DFT results

- ordered In₀.₂₅Al₀.₇₅P in P-43m, phosphorus-site hydrogen, chemically ordered alloy: HSE06 nearest-neighbour H–Al distance, charge state -2 1.57 Å, H off-site displacement, q = -2 1.11 Å